With HSE, we obtain for Zr2CO in #166 an electronic DOS in a window of about ±0.2 eV centered on the Fermi energy of 0.231 states/eV per atom, an avg. Fermi velocity v_F of 7.483 10⁵ m/s, a Hill shear modulus of 125.2 GPa, a Young's modulus (Voigt–Reuss–Hill average) of 314.2 GPa, a c11 of 396.7 GPa and a c12 of 142.3 GPa.
Calculations on SnSiGe2 in #160 (+3% biaxial strain in the (0001) plane, other dimensions held) with rev-vdW-DF2 yield an electronic DOS in a window of about ±0.2 eV centered on the Fermi energy of 0.078 states/eV per atom, a total energy per atom referenced to zero strain of 18.94 meV/atom and a mean in-plane stress σ_∥ (positive = tensile) of 3.681 GPa.
With GGA-PBEsol, we obtain for Ni2P in Fm-3m an electronic DOS in a window of about ±0.2 eV centered on the Fermi energy of 0.800 states/eV per atom, an avg. Fermi velocity v_F of 4.576 10⁵ m/s, a Hill shear modulus of 64.47 GPa, a Young's modulus (Voigt–Reuss–Hill average) of 175.1 GPa, a c11 of 260.2 GPa and a c12 of 177.7 GPa.
With PBEsol+SOC, we obtain for Co2ZnSn in #225 an electronic DOS in a window of about ±0.2 eV centered on the Fermi energy of 0.681 states/eV per atom, a maximum local spin moment of 0.221 μ_B and a maximum on-site orbital magnetic moment (absolute value) of 0.013 μ_B.
With r²SCAN, we obtain for Mg4La in #87 an electronic DOS in a window of about ±0.2 eV centered on the Fermi energy of 0.427 states/eV per atom, an intraband plasma frequency ω_p (isotropic average) of 3.156 eV, a basal-plane Drude plasma energy ħω_p of 3.016 eV, an intraband plasma frequency ω_p (E ∥ c) of 3.420 eV, an orientationally averaged ρλ figure of merit of 23.65 10⁻¹⁶ Ω m² and a bulk resistivity × MFP, basal plane of 24.75 10⁻¹⁶ Ω m².
Calculations on Zr2ZnAl in #123 with optB88-vdW yield an electronic DOS in a window of about ±0.2 eV centered on the Fermi energy of 0.814 states/eV per atom and an avg. Fermi velocity v_F of 3.362 10⁵ m/s.
Calculations on MgTiZr2C in #123 with MS-B86bl yield an electronic DOS in a window of about ±0.2 eV centered on the Fermi energy of 0.588 states/eV per atom.
Calculations on MgCo2B2 in I4/mmm with GGA-PBEsol yield an electronic DOS in a window of about ±0.2 eV centered on the Fermi energy of 0.285 states/eV per atom, a Hill shear modulus of 115.0 GPa, a Young's modulus (Voigt–Reuss–Hill average) of 288.9 GPa, a c11 of 317.9 GPa, a c12 of 156.7 GPa and a c13 of 126.5 GPa.
With N12, we obtain for Mo5As2P3 in #187 an electronic DOS in a window of about ±0.2 eV centered on the Fermi energy of 0.438 states/eV per atom.
Calculations on SrAgCuGe2 in #119 with HSE yield an electronic DOS in a window of about ±0.2 eV centered on the Fermi energy of 0.283 states/eV per atom.
With HSE, we obtain for ScPt2In in #119 an electronic DOS in a window of about ±0.2 eV centered on the Fermi energy of 0.251 states/eV per atom and an avg. Fermi velocity v_F of 8.541 10⁵ m/s.
With rVV10, we obtain for FePb2 in #136 (remark: not the ground state) an electronic DOS in a window of about ±0.2 eV centered on the Fermi energy of 1.263 states/eV per atom, a degree of spin polarisation around E_F of -58.87 % and a maximum local spin moment of 1.840 μ_B.
Calculations on Zr3Hf2AlC2 in #156 (on the lattice of Zr3Ta2AlC2) with SCAN yield an electronic DOS in a window of about ±0.2 eV centered on the Fermi energy of 0.363 states/eV per atom.
Calculations on Ni4GaGe3 in #229 with r²SCAN yield an electronic DOS in a window of about ±0.2 eV centered on the Fermi energy of 0.377 states/eV per atom.
Calculations on LaYMn2Rh2P4 in #21 with rev-vdW-DF2 yield an electronic DOS in a window of about ±0.2 eV centered on the Fermi energy of 0.478 states/eV per atom.
With BEEF-vdW, we obtain for Ir5Co3 in P4/mmm an electronic DOS in a window of about ±0.2 eV centered on the Fermi energy of 1.295 states/eV per atom, a degree of spin polarisation around E_F of -7.74 % and a maximum local spin moment of 1.376 μ_B.
With LDA, we obtain for Zn2AuCu in #123 an electronic DOS in a window of about ±0.2 eV centered on the Fermi energy of 0.237 states/eV per atom and an avg. Fermi velocity v_F of 12.35 10⁵ m/s.
With BLYP, we obtain for Rh2In2Sn in #164 (-1.5% biaxial strain in the (0001) plane) an electronic DOS in a window of about ±0.2 eV centered on the Fermi energy of 0.641 states/eV per atom, a total energy per atom referenced to zero strain of 3.036 meV/atom and a mean in-plane stress σ_∥ (positive = tensile) of -1.417 GPa.
With HSE, we obtain for Ba2CuO2F2 in #139 (+5.4% shear strain between [110] and [001]) an electronic DOS in a window of about ±0.2 eV centered on the Fermi energy of 0.085 states/eV per atom, a total energy per atom referenced to zero strain of 3.794 meV/atom and a shear stress τ of 1.406 GPa.
Calculations on Sc2ZrN2 in Immm with GGA-PBEsol yield an electronic DOS in a window of about ±0.2 eV centered on the Fermi energy of 0.510 states/eV per atom, a Hill shear modulus of 109.2 GPa, a Young's modulus (Voigt–Reuss–Hill average) of 267.9 GPa, an intraband plasma frequency ω_p (isotropic average) of 4.181 eV, an orientationally averaged ρλ figure of merit of 12.83 10⁻¹⁶ Ω m² and a Poisson's ratio (Voigt–Reuss–Hill average) of 0.227.
Calculations on TaRh2Zn in I4/mmm with GGA-PBEsol yield an electronic DOS in a window of about ±0.2 eV centered on the Fermi energy of 0.317 states/eV per atom, an avg. Fermi velocity v_F of 6.408 10⁵ m/s, a Hill shear modulus of 90.56 GPa, a Young's modulus (Voigt–Reuss–Hill average) of 241.6 GPa, a c11 of 309.5 GPa and a c12 of 190.3 GPa.
Calculations on Rh2Pd3 in #139 with SOGGA yield an electronic DOS in a window of about ±0.2 eV centered on the Fermi energy of 1.802 states/eV per atom.
Calculations on Nb3Hg in #223 with r²SCAN yield an electronic DOS in a window of about ±0.2 eV centered on the Fermi energy of 1.545 states/eV per atom.
Calculations on A15 V3Sn (-1.5% uniaxial strain along [110]) with PBEsol+SOC yield an electronic DOS in a window of about ±0.2 eV centered on the Fermi energy of 1.587 states/eV per atom.